Calculated properties

We ran r2SCAN+rVV10//rev-vdW-DF2 on IrO₂(a) → IrO(a) + O(a) on the Ir(100) facet (remark: the same calculation in rev-vdW-DF2 missed its lab check) and found that its activation energy from the adsorbed reactant is 0.39 eV.
We ran HSE06 ΔSCF on r2SCAN+rVV10 geometries on a Cl atom (in Cl2HO3Si; bonded to Si; one of 2 alike) of the adsorbed product of the step O-SiHCl2* + O3 → O-SiCl2(OOOH)* (earlier: SiHCl3 binds at O-H and loses Cl as HCl) on α-cristobalite SiO2(101) with 4.9 single silanols per nm² (coverage 0.61 per nm²) (remark: not checked against measurements; the product may have lower forms) and found that its Cl 2p3/2 BE shift (reference: Cl attached to Si in SiHCl₃ vapor) is -0.49 eV.